First-principles data

At the r2SCAN+rVV10 level, PbHfO4 in I41/a shows a ρ_calc of 10.46 g/cc, a ΔE vs. competing phases of 45 meV/atom and a cohesive energy (E_coh) of 5.93 eV/atom.
According to PBE, Rh grown at 0.1 ML/s on Rh(100) held at 620 K has an activation energy for terrace diffusion of 0.912 eV and a step-descent barrier of 1.21 eV.
At the learned potential, on a structure that it relaxed and DFT didn't level, a TiAl3-type TaPd3(112) slab shows a ΔE_ads of C* (MLFF energy, MLFF-optimised geometry) of 2.76 eV, a CH3 adsorption energy from relaxation with a machine-learned potential of 0.03 eV and an adsorption energy difference E_ads(C) − E_ads(CH3) from MLIP relaxations of 2.73 eV.
At the r2SCAN level, Li1 Lu2 Pd1 in Fm-3m, cubic shows a mean atomic volume of 20.7 Å³ per atom.